Simulation summary

Task: estimate the LDA result for Cd2ZnHg3S5Te in P1 (remark: doubtful: it includes the strain energy of another functional's geometry).
Answer: mixing enthalpy with respect to P3 Cd₂Zn₄S₅Te and P3 Cd₂Hg₄S₅Te -0.574 meV/atom